Computed values

At the r2SCAN+rVV10 level, RhB12S11O54 (P1) shows a volume of 10.6 Å³/atom.
At the r²SCAN level, NdHfIr (P4/nmm, #129) shows a volume of 23.9 Å³/atom.
At the HSEsol level, K16Bi7ScCl40 (Cm) shows a volume of 26.7 Å³/atom.
According to r2SCANh, ZnInAsTe (R3m, #160) has a volume of 28.4 Å³/atom.
According to r2SCAN+U, RbBrF$_{4}$ (I4/mcm, #140) has a volume of 19.6 Å³/atom.
At the r²SCAN level, NiZn$_{3}$ (I4/mmm, #139) shows a volume of 12.6 Å³/atom.
According to r²SCAN, NbNi2Ir (Pmmn) has a volume of 13.1 Å³/atom.
At the r2SCAN+rVV10 level, RbHCl$_{2}$ (I4/mcm, #140) shows a volume of 25.3 Å³/atom.
According to r2SCAN+rVV10, LiVO$_{3}$ (P2$_{1}$/c, #14) has a volume of 11.4 Å³/atom.
At the r²SCAN level, Mg3TeO6 (R3) shows a volume of 10.5 Å³/atom.
At the r²SCAN level, MoIr$_{5}$ (Cmmm, #65) shows a volume of 14.4 Å³/atom.
At the r²SCAN level, CaU$_{2}$O$_{6}$ (Immm, #71) shows a volume of 12.8 Å³/atom.